DFT results

We ran finite-field PBEsol on those unreacted Si-H bonds that were held in place (4 per cell) around the step Si-H* + Hf(OMe)4 → Si-Hf(OMe)3* + MeOH on H-terminated Si(100)-(2×1) (one H per dimer atom) (supercell cross-section 1.2 nm²) (remark: not checked against measurements; the product may have lower forms; each bond is taken as a local mode) and found that its ΣI_IR of their stretches (after the step, E ∥ surface normal) is 44 km/mol. When those unreacted O-H bonds that were held in place (3 per cell) around the step O-H* + SiMe3(NMe2) → O-SiMe3* + HNMe2 on TiN(111) with 1 ML O in the next-layer N positions and H on one third of the O (supercell cross-section 0.9 nm²) is calculated with finite-field PBEsol (remark: not checked against measurements; an idealized termination; the product may have lower forms; each bond is taken as a local mode), the ΣI_IR of their stretches (after the step, E ∥ surface normal) is 79 km/mol. We ran finite-field PBEsol on those unreacted O-H bonds that were held in place (4 per cell) around the step O-H* + ZnEt2 → O-ZnEt* + C2H6 on hydroxylated monoclinic HfO2(-111), with 2.3 terminal OH and 2.3 bridging OH per nm² (1.3 nm² cell) (remark: not checked against measurements; each bond is taken as a local mode) and found that its ΣI_IR of their stretches (before the step, E ∥ surface normal) is 104 km/mol. We ran finite-field PBEsol on those unreacted O-H bonds that were held in place (4 per cell) around the step O-H* + HfCl4 → O-HfCl3* + HCl on hydroxylated α-quartz SiO2(10-10) with 7.6 vicinal Si–OH per nm² (supercell cross-section 1.3 nm²) (remark: not checked against measurements; each bond is taken as a local mode) and found that its ΣI_IR of their stretches (before the step, E ∥ surface normal) is 11 km/mol. We ran finite-field PBEsol on those unreacted Si-H bonds that were held in place (3 per cell) around the step Si-H* + MoO2Cl2 → Si-MoO2Cl* + HCl on Si0.5Ge0.5(100)-(2×1), with one H on each dimer atom (1.2 nm² cell) (remark: not checked against measurements; one random arrangement of the alloy; the product may have lower forms; each bond is taken as a local mode) and found that its ΣI_IR of their stretches (after the step, E ∥ surface normal) is 19 km/mol. We ran finite-field PBEsol on those unreacted Ge-H bonds that were held in place (8 per cell) around the step Si2H6(g) → Si2H5* + H* (at two bonded surface atoms (bare Ge and bare Ge)) on otherwise H-passivated (110) surface of Ge (supercell cross-section 1.4 nm²) (remark: not checked against measurements; the product may have lower forms; each bond is taken as a local mode) and found that its ΣI_IR of their stretches (after the step, E ∥ surface normal) is 89 km/mol. We ran finite-field PBEsol on those unreacted O-H bonds that were held in place (16 per cell) around the step O-H* + SiMe3(NMe2) → O-SiMe3* + HNMe2 on OH-terminated α-Al2O3(0001) with 15.3 bridging OH nm⁻² (supercell cross-section 1.4 nm²) (remark: not checked against measurements; the product may have lower forms; each bond is taken as a local mode) and found that its ΣI_IR of their stretches (after the step, E ∥ surface normal) is 79 km/mol. We ran finite-field PBEsol on those unreacted N-H bonds that were held in place (16 per cell) around the step N-H* + Hf(NMe2)4 → N-Hf(NMe2)3* + HNMe2 on (0001) face of beta-Si3N4 carrying 6.0 NH2 sites and 6.0 NH sites per nm² (supercell cross-section 1.5 nm²) (remark: not checked against measurements; each bond is taken as a local mode) and found that its ΣI_IR of their stretches (before the step, E ∥ surface normal) is 191 km/mol.